Computed values

Formula & Space group & Functional & Formation energy [eV per atom] \\
\hline
HfGe3O8 & C2/m & MACE-MPA-0 (machine-learned potential) & -2.21 \\